Computed values

1. loss of one Cl atom from adsorbed MoOCl$_2$ to the Mo(321) surface, leaving MoOCl* and Cl*: RPBE//rev-vdW-DF2 (remark: this method puts whole depositions too far uphill) reaction energy (each species adsorbed separately) -0.91 eV
2. reaction Ti(N(CH3)2)4* + H* → Ti(N(CH3)2)3* + HN(CH3)2* on Si-terminated C54-TiSi2(111): r2SCAN+rVV10//rev-vdW-DF2 (remark: this method puts whole depositions too far uphill) reaction energy (each species adsorbed separately) -0.18 eV
3. reaction CH3C(CH3)CHC(CH3)CH3* → Hdmpd* + H* on Ru(10-15), Hdmpd: 2,4-dimethyl-1,3-pentadiene: r2SCAN+rVV10//rev-vdW-DF2 (remark: not checked against measurements) reaction energy (each species adsorbed separately) -0.77 eV
4. OH-terminated amorphous SiO$_2$ (4.1 OH nm⁻²), reaction OH* + BuPO3H2 → O2P(OH)Bu* + H2O (BuPO3H2 = butylphosphonic acid), lateral cell area: 1.45 nm²: HSE06-D3(BJ)//r2SCAN+rVV10 (remark: not checked against measurements; one patch of a glass that a learned potential made; the slab has a lower form) reaction energy (from the separated reactants to the adsorbed products) -1.35 eV, reaction energy (from the separated reactants to the separated products) -0.97 eV, desorption energy of the gaseous product 0.38 eV
5. dissociation of adsorbed CH$_3$CH(CH$_2$)NC(CH$_2$)N into adsorbed CH$_3$C(CH$_2$)NC(CH$_2$)N and H on the Ni/Si-terminated NiSi(111) surface: optB88-vdW//rev-vdW-DF2 (remark: not checked against measurements) reaction energy (each species adsorbed separately) 0.03 eV
6. surface reaction Si(CH$_3$)$_3$_ads → Si(CH$_3$)$_2$_ads + CH$_3$_ads over W(110): r2SCAN+rVV10//rev-vdW-DF2 (remark: not checked against measurements) reaction energy (each species adsorbed separately) -0.62 eV
7. acac* + CH$_3$OH* → Hacac* + CH$_3$O* on Rh(111), Hacac: acetylacetone (enol), acac: acetylacetonate: r2SCAN+rVV10//rev-vdW-DF2 (remark: not checked against measurements; the slab's lower magnetic state isn't used) reaction energy (each species adsorbed separately) -0.12 eV
8. H-terminated Si(100)-(2×1), one H per dimer atom, etch step (*Si)2(*SiH)GeH + H(g) → (*Si)(*SiH)GeH2 + *Si• (H• breaking the Ge-Si back bond, from the Ge side; Ge in place of the reacting Si atom), lateral cell area of 1.18 nm²: rev-vdW-DF2//r2SCAN+rVV10 (remark: not checked against measurements) reaction energy (from the separated reactants to the product) -0.93 eV
9. bond scission of adsorbed SiFN(CH$_3$)$_2$ that gives N(CH$_3$)$_2$* and SiF* on the Si-terminated (111) surface of CoSi$_2$: RPBE//rev-vdW-DF2 (remark: not checked against measurements) reaction energy (each species adsorbed separately) -0.04 eV
10. dissociation of adsorbed SiHI into adsorbed SiI and H on the Co/Si-terminated CoSi(100) surface: r2SCAN+rVV10//rev-vdW-DF2 (remark: not checked against measurements; a bond is so stretched that an adsorbate may be little more than its pieces; the slab's lower magnetic state isn't used) reaction energy (each species adsorbed separately) 0.03 eV
11. reaction Al(N(CH3)2)(dmap)* → Al(dmap)* + N(CH3)2* on Al/Ni-terminated NiAl(110), dmap: 1-dimethylamino-2-propoxide: r2SCAN+rVV10//rev-vdW-DF2 (remark: this method puts whole depositions too far uphill) reaction energy (each species adsorbed separately) 0.97 eV
12. (CH$_3$)$_3$CN_ads → CH$_3$C(CH$_2$)(CH$_3$)N_ads + H_ads on aluminum-terminated Al$_3$Ta(110): r2SCAN+rVV10//rev-vdW-DF2 (remark: not checked against measurements) reaction energy (each species adsorbed separately) 1.02 eV
13. non-crystalline Si$_3$N$_4$ with 4.3 surface NH$_2$ and 4.3 surface NH per square nanometer, reaction [C2H3O2]* + MoO2Br2 → Br* + [C2H3O2]MoO2Br at a full inhibitor layer of acetic acid (bound by AcOH + NH2* → C2H3O2* + NH3; 4.3 per nm²), less one molecule per cell,, lateral cell area: 1.16 nm²: r2SCAN+rVV10 (remark: not checked against measurements; its edge-sharing tetrahedra may be unusually reactive; one patch of a glass that a learned potential made; the slab has a lower form) reaction energy (from the separated reactants to the separated products) 0.43 eV
14. the reaction Ir(MeCp)(chd)* → Ir(chd)* + (MeCp)* on Ir(211), chd: 1,3-cyclohexadiene: r2SCAN+rVV10//rev-vdW-DF2 (remark: this method puts whole depositions too far uphill) reaction energy (each species adsorbed separately) -1.47 eV